Computed values

| formula | system | functional | intrinsic atomic orbital (IAO) charge on the In center [e] | charge of the departing P atom in the intrinsic atomic orbital basis [e] |
|---|---|---|---|---|
| intermediate of the aqueous In(OH)$_{2}$(H$_{2}$O)-PH$_{2}$ + OH⁻ reaction (In–P cleavage, InP cluster model) | 6 further explicit waters, etchant at 1 mol/L, hydrolysis; at this point: with the bond broken and no new group other than water on the metal | ωB97M-V/SMD//B3LYP-D4 | 1.54 | -0.67 |